Calculated properties

Compound, Symmetry, Theory, Remark, Enthalpy of formation [eV atom⁻¹]
InGaSTe2, "Cc, No. 9", r2SCAN+D4, doubtful: it includes the strain energy of another functional's geometry, -0.53
TaWCo4, "Cmmm, No. 65", PBEsol, -, 0.00
ordered AlP0.4As0.6, "C2, No. 5", r2SCAN+D4, doubtful: it includes the strain energy of another functional's geometry, -0.66
YSc2InN4, "I4/mmm, No. 139", PBEsol, -, -1.40